## Co<sub>4</sub>PtAl<sub>5</sub> [No. 123], +2.25% shear, axes [110] and [001]
WC results
electronic density of states near the Fermi level (within about 0.2 eV): 0.347 states/eV per atom

## AlSiP [No. 156], -3% [0001] uniaxial strain
GW (G0W0 from r²SCAN) results
calculated E<sub>g</sub>: 1.6 eV

## MoCo<sub>2</sub>B<sub>4</sub> [No. 71]
DFT-HSE06 results
electronic density of states near the Fermi level (within about 0.2 eV): 0.185 states/eV per atom

## GaAl3AsSb3 [R3m]
DFT-r2SCAN results
calculated E<sub>g</sub>: 0.6 eV

## CrMn2Ga [Fm-3m], +1.2% biaxial strain in the (001) plane
DFT-PBEsol results
remark: doubtful
electronic density of states near the Fermi level (within about 0.2 eV): 0.813 states/eV per atom
⟨v<sub>F</sub>⟩: 2.106 10⁵ m/s
near-E<sub>F</sub> spin polarization: -77.81 %
max. atomic spin moment m<sub>s</sub>: 0.970 Bohr magnetons
energy relative to the unstrained structure: 2.965 meV/atom
mean biaxial stress (tension positive): 3.354 GPa

## InGaAl2N4 [C2/m], at 2.5 GPa
DFT-r2SCAN results
cell volume per atom: 10 Å^3/atom

## NaIn<sub>2</sub>ClBr<sub>2</sub> [No. 139]
DFT-HSE06 results
cell volume per atom: 34 Å^3/atom

## Hf<sub>4</sub>BN<sub>3</sub> [No. 221]
SCAN results
calculated E<sub>g</sub>: 0.0 eV